Calculated properties

We ran r²SCAN+rVV10 on the reaction [C5H13O2Si]* + Ru(tmm)(CO)3 → [C5H13O2Si]Ru(tmm)(CO)2* + CO (Ru(tmm)(CO)3 = tricarbonyl(trimethylenemethane)ruthenium) at a full inhibitor layer of trimethoxy(propyl)silane (bound by Si(nPr)(OMe)3 + H* → SiC5H13O2* + CH4O; 2.5 per nm²), less one molecule per cell, on amorphous HfO2 with 6.7 OH per nm² (1.19 nm² cell) (remark: an unconfirmed saddle; one patch of a glass that a learned potential made) and found that its reacting Ru-O distance at the transition state is 2.68 Å and its reacting Ru-C distance at the transition state is 2.66 Å.

We ran r²SCAN+rVV10 on the reaction RuO4 → RuO3* + O* at a full inhibitor layer of HCOOH (bound by HCOOH → CHO2* + ½ H2; 6.7 per nm²) on pristine Cu(111) (lateral cell area: 1.48 nm²) (remark: a surface atom is drawn up, over an unknown barrier; an unconfirmed saddle; the inhibitors move aside, over an unknown barrier) and found that its reacting Ru-O distance at the transition state is 2.52 Å, its reacting Ru-Cu distance at the transition state is 2.40 Å and its reacting O-Cu distance at the transition state is 1.88 Å.

We ran r²SCAN+rVV10 on the reaction [C5H13O2Si]* + Ru(dmbd)(CO)3 → [C5H13O2Si]Ru(dmbd)(CO)2* + CO (Ru(dmbd)(CO)3 = tricarbonyl(2,3-dimethylbutadiene)ruthenium) at a full inhibitor layer of trimethoxy(propyl)silane (bound by Si(nPr)(OMe)3 + H* → SiC5H13O2* + CH4O; 2.8 per nm²) on amorphous SiO2 with 4.1 OH per nm² (1.45 nm² cell) (remark: one patch of a glass that a learned potential made; the slab has a lower form) and found that its reacting Ru-O distance at the transition state is 2.67 Å and its reacting Ru-C distance at the transition state is 2.86 Å.

When the reaction RuO4 → RuO3* + O* at a full inhibitor layer of aniline (bound by aniline → C6H6N* + ½ H2; 1.9 per nm²), less one molecule per cell, on pristine Ru(0001) (lateral cell area: 1.57 nm²) is calculated with r²SCAN+rVV10 (remark: an unconfirmed saddle), the reacting Ru-O distance at the transition state (shorter of two) is 2.04 Å and the reacting Ru-O distance at the transition state (longer of two) is 2.33 Å.

We ran r²SCAN+rVV10 on the reaction [C5H13O2Si]* + Ru(tmm)(CO)3 → [C5H13O2Si]Ru(tmm)(CO)2* + CO (Ru(tmm)(CO)3 = tricarbonyl(trimethylenemethane)ruthenium) at a full inhibitor layer of trimethoxy(propyl)silane (bound by Si(nPr)(OMe)3 + H* → SiC5H13O2* + CH4O; 1.6 per nm²) on non-crystalline Ta2O5 with 4.7 surface OH groups per square nanometer (lateral cell area: 1.27 nm²) (remark: an unconfirmed saddle; one patch of a glass that a learned potential made; the slab has a lower form) and found that its reacting Ru-O distance at the transition state is 2.78 Å and its reacting Ru-C distance at the transition state is 2.84 Å.

We ran r²SCAN+rVV10 on the reaction Ru(tmm)(CO)3 → Ru(tmm)(CO)2* + CO (Ru(tmm)(CO)3 = tricarbonyl(trimethylenemethane)ruthenium) at a full inhibitor layer of bis(dimethylamino)dimethylsilane (bound by SiMe2(NMe2)2 + H* → SiC4H12N* + C2H7N; 2.0 per nm²), less one molecule per cell, on amorphous TiO2 with 4.1 OH per nm² (1.46 nm² cell) (remark: one patch of a glass that a learned potential made) and found that its reacting Ru-O distance at the transition state is 2.62 Å and its reacting Ru-C distance at the transition state is 2.69 Å.

We ran r²SCAN+rVV10 on the reaction Ru(tmm)(CO)3 → Ru(tmm)(CO)2* + CO (Ru(tmm)(CO)3 = tricarbonyl(trimethylenemethane)ruthenium) at a full inhibitor layer of (dimethylamino)trimethylsilane (bound by SiMe3(NMe2) + H* → SiC3H9* + C2H7N; 2.8 per nm²), less one molecule per cell, on Cu2O(100) with 5.6 bridging OH per nm² (a model of copper's native oxide) (1.43 nm² cell) and found that its reacting Ru-O distance at the transition state is 2.89 Å and its reacting Ru-C distance at the transition state is 3.05 Å.

We ran r²SCAN+rVV10 on the reaction RuO4 → RuO3* + O* at a full inhibitor layer of trimethoxy(phenyl)silane (bound by SiPh(OMe)3 → SiC8H11O2* + CH3O*; 1.1 per nm²), less one molecule per cell, on TiN (100), bare (lateral cell area: 1.78 nm²) (remark: an unconfirmed saddle; other bonds change too) and found that its reacting Ru-O distance at the transition state is 2.99 Å and its reacting O-Ti distance at the transition state is 1.88 Å.

We ran r²SCAN+rVV10 on the reaction [C4H10O3P]* + Ru(tmm)(CO)3 → [C4H10O3P]Ru(tmm)(CO)2* + CO (Ru(tmm)(CO)3 = tricarbonyl(trimethylenemethane)ruthenium) at a full inhibitor layer of butylphosphonic acid (bound by BuPO3H2 → PC4H10O3* + H*; 3.8 per nm²), less one molecule per cell, on bare TiSi2(001) in the C54 phase (lateral cell area: 1.57 nm²) (remark: an unconfirmed saddle; the slab has a lower form) and found that its reacting Ru-O distance at the transition state is 2.72 Å and its reacting Ru-C distance at the transition state is 2.84 Å.

When the reaction [C7H5O2]* + Ru(tmm)(CO)3 → [C7H5O2]Ru(tmm)(CO)2* + CO (Ru(tmm)(CO)3 = tricarbonyl(trimethylenemethane)ruthenium) at a full inhibitor layer of benzoic acid (bound by PhCOOH + NH2* → C7H5O2* + NH3; 4.3 per nm²), less one molecule per cell, on amorphous Si3N4 with 4.3 NH2 and 4.3 NH per nm² (1.16 nm² cell) is calculated with r²SCAN+rVV10 (remark: one patch of a glass that a learned potential made; the slab has a lower form), the reacting Ru-O distance at the transition state is 2.74 Å and the reacting Ru-C distance at the transition state is 2.74 Å.

When the reaction [C6H15O3Si]* + Ru(tmm)(CO)3 → [C6H15O3Si]Ru(tmm)(CO)2* + CO (Ru(tmm)(CO)3 = tricarbonyl(trimethylenemethane)ruthenium) at a full inhibitor layer of trimethoxy(propyl)silane (bound by Si(nPr)(OMe)3 → SiC6H15O3* + ½ H2; 1.8 per nm²) on pristine Pt(111) (lateral cell area: 1.67 nm²) is calculated with r²SCAN+rVV10 (remark: an unconfirmed saddle), the reacting Ru-O distance at the transition state is 2.67 Å and the reacting Ru-C distance at the transition state is 2.70 Å.

When the reaction [C2H3O2]* + Ru(tmm)(CO)3 → [C2H3O2]Ru(tmm)(CO)2* + CO (Ru(tmm)(CO)3 = tricarbonyl(trimethylenemethane)ruthenium) at a full inhibitor layer of acetic acid (bound by AcOH + OH* → C2H3O2* + H2O; 5.7 per nm²), less one molecule per cell, on wurtzite CoO(0001) with 5.7 bridging OH per nm² (a model of native cobalt oxide) (lateral cell area: 1.40 nm²) is calculated with r²SCAN+rVV10 (remark: an unconfirmed saddle), the reacting Ru-O distance at the transition state is 2.69 Å and the reacting Ru-C distance at the transition state is 2.85 Å.

When the reaction Ru(tmm)(CO)3 → Ru(tmm)(CO)2* + CO (Ru(tmm)(CO)3 = tricarbonyl(trimethylenemethane)ruthenium) at a full inhibitor layer of acetylacetone (enol) (bound by Hacac + OH* → C5H7O2* + H2O; 3.0 per nm²), less one molecule per cell, on hydroxylated monoclinic ZrO2(-111) with 4.5 bridging OH nm⁻² (lateral cell area: 1.33 nm²) is calculated with r²SCAN+rVV10 (remark: a spectator ligand has slipped on or left its metal; the reference layer relaxed to a lower form), the reacting Ru-O distance at the transition state is 2.39 Å and the reacting Ru-C distance at the transition state is 2.68 Å.

When the reaction [C4H10O3P]* + Ru(tmm)(CO)3 → [C4H10O3P]Ru(tmm)(CO)2* + CO (Ru(tmm)(CO)3 = tricarbonyl(trimethylenemethane)ruthenium) at a full inhibitor layer of butylphosphonic acid (bound by BuPO3H2 + OH* → PC4H10O3* + H2O; 1.4 per nm²), less one molecule per cell, on W native oxide, modeled as a-WO3 with 4.1 OH/nm² (lateral cell area: 1.46 nm²) is calculated with r²SCAN+rVV10 (remark: an unconfirmed saddle; one patch of a glass that a learned potential made), the reacting Ru-O distance at the transition state is 2.69 Å and the reacting Ru-C distance at the transition state is 2.69 Å.